First-principles data

Crystal  Symmetry  Functional  net magnetization [μB per atom]
NaMgCuSi  Pmn21, #31  r2SCAN  0.00